luzonite-type AlGa3As4 / GGA-PBEsol / frequency of the lowest Γ-point optical mode (negative values denote imaginary frequencies) 70.11 cm^-1
orthorhombic TaTi2Co6 [C222, #21] / EAM (force field) / frequency of the lowest Γ-point optical mode (negative values denote imaginary frequencies) -75.16 cm^-1